First-principles data

DFT (r2SCAN) gives As2 Sc4 Se1 Te1 (P2/m, No. 10) a reflectance (λ = 450 nm) of 33 %, a reflectance (λ = 550 nm) of 31 %, a reflectance (λ = 633 nm) of 29 % and a reflectance (λ = 650 nm) of 29 %.

DFT (r2SCAN) predicts that Y2Pd6Si (Fm-3m) has a reflectance (λ = 450 nm) of 52 %, a reflectance (λ = 550 nm) of 50 %, a reflectance (λ = 633 nm) of 48 % and a reflectance (λ = 650 nm) of 47 %.